We ran r²SCAN on BaPtIn<sub>2</sub>Ge (I4mm, No. 107) and found that its σ<sub>abs</sub>/V for a small spherical nanoparticle in water at λ = 400–700 nm is 18 μm²/μm³ and its σ<sub>abs</sub>/V for a small spherical nanoparticle in water at λ = 700–1350 nm is 7.2 μm²/μm³. We ran r²SCAN on Mg₈IrBi₂ (C2/m) and found that its σ<sub>abs</sub>/V for a small spherical nanoparticle in water at λ = 400–700 nm is 12 μm²/μm³ and its σ<sub>abs</sub>/V for a small spherical nanoparticle in water at λ = 700–1350 nm is 4.2 μm²/μm³. We ran r²SCAN on HfNbB2 (Amm2) and found that its σ<sub>abs</sub>/V for a small spherical nanoparticle in water at λ = 400–700 nm is 14 μm²/μm³ and its σ<sub>abs</sub>/V for a small spherical nanoparticle in water at λ = 700–1350 nm is 4.6 μm²/μm³. When Mg<sub>2</sub>Pd<sub>8</sub>Zn (P4/mmm, No. 123) is calculated with r²SCAN, the σ<sub>abs</sub>/V for a small spherical nanoparticle in water at λ = 400–700 nm is 19 μm²/μm³ and the σ<sub>abs</sub>/V for a small spherical nanoparticle in water at λ = 700–1350 nm is 4.9 μm²/μm³. When Y6Rh5Pd (Cmmm) is calculated with r²SCAN, the σ<sub>abs</sub>/V for a small spherical nanoparticle in water at λ = 400–700 nm is 24 μm²/μm³ and the σ<sub>abs</sub>/V for a small spherical nanoparticle in water at λ = 700–1350 nm is 5.9 μm²/μm³. We ran r²SCAN on Nb<sub>2</sub>MoRu<sub>5</sub>B<sub>2</sub> (P4/mbm, No. 127) and found that its σ<sub>abs</sub>/V for a small spherical nanoparticle in water at λ = 400–700 nm is 5.6 μm²/μm³ and its σ<sub>abs</sub>/V for a small spherical nanoparticle in water at λ = 700–1350 nm is 2.2 μm²/μm³. When Ba<sub>2</sub>IrAgC (P4/mmm, No. 123) is calculated with r²SCAN, the σ<sub>abs</sub>/V for a small spherical nanoparticle in water at λ = 400–700 nm is 27 μm²/μm³ and the σ<sub>abs</sub>/V for a small spherical nanoparticle in water at λ = 700–1350 nm is 5.8 μm²/μm³. When Sr<sub>2</sub>Pd<sub>5</sub>Ga<sub>5</sub> (Pmmm, No. 47) is calculated with r²SCAN, the σ<sub>abs</sub>/V for a small spherical nanoparticle in water at λ = 400–700 nm is 28 μm²/μm³ and the σ<sub>abs</sub>/V for a small spherical nanoparticle in water at λ = 700–1350 nm is 5.0 μm²/μm³. When Y<sub>2</sub>ZnGa<sub>3</sub> (Fmmm, No. 69) is calculated with r²SCAN, the σ<sub>abs</sub>/V for a small spherical nanoparticle in water at λ = 400–700 nm is 15 μm²/μm³ and the σ<sub>abs</sub>/V for a small spherical nanoparticle in water at λ = 700–1350 nm is 7.1 μm²/μm³. When Y3PtAl3Ge2 (P-62m) is calculated with r²SCAN, the σ<sub>abs</sub>/V for a small spherical nanoparticle in water at λ = 400–700 nm is 10 μm²/μm³ and the σ<sub>abs</sub>/V for a small spherical nanoparticle in water at λ = 700–1350 nm is 4.0 μm²/μm³. We ran r²SCAN on ScAg<sub>8</sub>Al<sub>4</sub> (I4/mmm, No. 139) and found that its σ<sub>abs</sub>/V for a small spherical nanoparticle in water at λ = 400–700 nm is 17 μm²/μm³ and its σ<sub>abs</sub>/V for a small spherical nanoparticle in water at λ = 700–1350 nm is 4.5 μm²/μm³. We ran r²SCAN on La8RuAg2 (C2/m) and found that its σ<sub>abs</sub>/V for a small spherical nanoparticle in water at λ = 400–700 nm is 19 μm²/μm³ and its σ<sub>abs</sub>/V for a small spherical nanoparticle in water at λ = 700–1350 nm is 4.4 μm²/μm³.